{"formula": "Ba2P(0 0 1)", "sg": "#227", "case": "slab thickness = 9.8 Å", "xc": "WC", "remark": "doubtful: it includes the strain energy of another functional's geometry", "surface energy σ [J/m2]": 0.47}
{"formula": "Mg3Pd(11-20)", "sg": "#194", "case": "slab thickness = 9.2 Å", "xc": "EAM (force field)", "surface energy σ [J/m2]": 0.47}
{"formula": "BaGaSbF(1 0 0)", "sg": "#129", "case": "slab thickness = 9.6 Å", "xc": "r²SCAN", "surface energy σ [J/m2]": 0.35}
{"formula": "Mn3Co2(1 1 0)", "sg": "#12", "case": "slab thickness = 8.8 Å", "xc": "LDA", "remark": "doubtful: it includes the strain energy of another functional's geometry", "surface energy σ [J/m2]": 4.26}
{"formula": "NaH", "sg": "Fm-3m", "case": "(001) surface, 11.9 Å film", "xc": "PBEsol", "surface energy σ [J/m2]": 0.23}
{"formula": "YSc2N3(1 0 0)", "sg": "#59", "case": "slab thickness = 9.7 Å", "xc": "PET-OMAD-S (machine-learned potential)", "surface energy σ [J/m2]": 2.49}
{"formula": "CoPt3(11-20)", "sg": "#166", "case": "slab thickness = 4.1 Å", "xc": "r²SCAN", "surface energy σ [J/m2]": 2.14}
{"formula": "ordered GeS0.5Te0.5(1 0 0)", "sg": "#11", "case": "slab thickness = 11.5 Å", "xc": "HSE06", "remark": "doubtful: the cells may differ in a second way, such as a distortion that only some of them made, so their differences needn't come from the stated change", "surface energy σ [J/m2]": -0.02}
{"formula": "Sr3IrN3(0001)", "sg": "#176", "case": "slab thickness = 10.5 Å", "xc": "r²SCAN", "surface energy σ [J/m2]": 0.72}
{"formula": "Y2Pd2In", "sg": "P4/mbm", "case": "(100) surface, 11.5 Å film", "xc": "optB86b-vdW", "remark": "doubtful: it includes the strain energy of another functional's geometry", "surface energy σ [J/m2]": 1.52}
{"formula": "TbHg(1 1 0)", "sg": "#221", "case": "slab thickness = 10.4 Å", "xc": "PBEsol", "surface energy σ [J/m2]": 0.89}
{"formula": "SrPd2In(10-10)", "sg": "#194", "case": "slab thickness = 11.9 Å", "xc": "HISS", "remark": "doubtful: it includes the strain energy of another functional's geometry", "surface energy σ [J/m2]": 1.09}
{"formula": "Mn4FeNi5(1 1 0)", "sg": "#12", "case": "slab thickness = 7.7 Å", "xc": "GAM", "remark": "doubtful: it includes the strain energy of another functional's geometry", "surface energy σ [J/m2]": 1.94}
{"formula": "Mg2Hf2Pt3(10-11)", "sg": "#166", "case": "slab thickness = 7.8 Å", "xc": "PBEsol", "surface energy σ [J/m2]": 1.87}
{"formula": "IrRhIn2", "sg": "Fm-3m", "case": "(110) surface, 6.8 Å film", "xc": "r²SCAN-L", "remark": "doubtful: it includes the strain energy of another functional's geometry", "surface energy σ [J/m2]": 1.08}
{"formula": "Ti2V2Mn(1 1 0)", "sg": "#139", "case": "slab thickness = 8.5 Å", "xc": "WC", "remark": "doubtful: it includes the strain energy of another functional's geometry", "surface energy σ [J/m2]": 2.47}
{"formula": "ordered Hg0.75Zn0.25S(0 1 0)", "sg": "#8", "case": "slab thickness = 10.1 Å", "xc": "MACE-MPA-0 (machine-learned potential)", "surface energy σ [J/m2]": 0.19}
{"formula": "BiSb3Te6(0 1 0)", "sg": "#11", "case": "slab thickness = 8.5 Å", "xc": "rMS-RPBEl", "remark": "doubtful: it includes the strain energy of another functional's geometry", "surface energy σ [J/m2]": 0.13}
{"formula": "Ca2RuZn6(0001)", "sg": "#164", "case": "slab thickness = 11.6 Å", "xc": "SG4", "remark": "doubtful: it includes the strain energy of another functional's geometry", "surface energy σ [J/m2]": 0.95}
{"formula": "Na3Ba3AsSb2(10-10)", "sg": "#189", "case": "slab thickness = 14.4 Å", "xc": "r²SCAN", "surface energy σ [J/m2]": 0.62}
{"formula": "CsHg2GaTe4(0 0 1)", "sg": "#23", "case": "slab thickness = 18.9 Å", "xc": "r²SCAN+D4+SOC", "remark": "doubtful: it includes the strain energy of another functional's geometry", "surface energy σ [J/m2]": 0.18}
{"formula": "Ca2LaTaO6(0 1 0)", "sg": "#12", "case": "slab thickness = 8.8 Å", "xc": "SevenNet-0 (machine-learned potential)", "remark": "doubtful: the cells may differ in a second way, such as a distortion that only some of them made, so their differences needn't come from the stated change", "surface energy σ [J/m2]": 1.12}
{"formula": "ScB4(1 0 0)", "sg": "#127", "case": "slab thickness = 10.4 Å", "xc": "SevenNet-0 (machine-learned potential)", "surface energy σ [J/m2]": 2.01}
{"formula": "Ag6Cu", "sg": "R-3", "case": "(10-11) surface, 14.2 Å film", "xc": "vdW-DF2", "remark": "doubtful: it includes the strain energy of another functional's geometry", "surface energy σ [J/m2]": 0.76}
{"formula": "Fe2Ir(1 0 0)", "sg": "#12", "case": "slab thickness = 16.7 Å", "xc": "r²SCAN", "surface energy σ [J/m2]": 2.82}
{"formula": "YbNiGa(0 0 1)", "sg": "#62", "case": "slab thickness = 11.0 Å", "xc": "PBEsol", "surface energy σ [J/m2]": 1.49}
{"formula": "ZrNb2CrC4(11-20)", "sg": "#160", "case": "slab thickness = 6.3 Å", "xc": "PBEsol", "surface energy σ [J/m2]": 3.07}
{"formula": "Ca2SnO4", "sg": "Pbam", "case": "(100) surface, 5.7 Å film", "xc": "HSE12s", "remark": "doubtful: it includes the strain energy of another functional's geometry", "surface energy σ [J/m2]": 1.74}
{"formula": "Cs2LiSb(0 1 0)", "sg": "#63", "case": "slab thickness = 17.5 Å", "xc": "PBEsol", "surface energy σ [J/m2]": 0.40}
{"formula": "TiV2WN2(0 1 0)", "sg": "#44", "case": "slab thickness = 4.2 Å", "xc": "r²SCAN", "surface energy σ [J/m2]": 1.99}
{"formula": "CoPt4Ni(1 1 0)", "sg": "#123", "case": "slab thickness = 7.7 Å", "xc": "r²SCAN+rVV10", "remark": "doubtful: it includes the strain energy of another functional's geometry", "surface energy σ [J/m2]": 2.63}
{"formula": "FePdNi4", "sg": "C2/m", "case": "(110) surface, 6.4 Å film", "xc": "CHGNet 0.3.0 (machine-learned potential)", "surface energy σ [J/m2]": 1.58}